DFT results

[r²SCAN] monolayer of MoS2, then modified (S replaced by F: 2.9 per nm²), recoil ejection of Mo from the surface, kick along the outward normal to the Mo atom, which has 3 Mo-S and 3 Mo-F bonds to the surface and lies 1.51 Å below the highest atom, 1.40 nm² cell at 0 K: mean d_Mo-S to the surface prior to the kick = 2.38 Å, mean d_Mo-F to the surface prior to the kick = 2.14 Å, Bader partial charge on the recoil molybdenum atom before it is kicked = 1.33 e, average net atomic charge (Bader) per F atom bonded to it before the recoil is applied = -0.67 e, average net atomic charge (Bader) per S atom bonded to it before the recoil is applied = -0.59 e